{"formula": "cubic TiPtSi", "sg": "F-43m", "xc": "vdW-DF-cx", "remark": "doubtful: it includes the strain energy of another functional's geometry", "energy per atom referenced to the Pnma structure [meV per atom]": 105.8}
{"formula": "orthorhombic Pb4GeSn3", "sg": "Amm2", "xc": "hybrid DFT (HSE06)", "density of states within about 0.2 eV of the Fermi energy [states/eV per atom]": 0.116}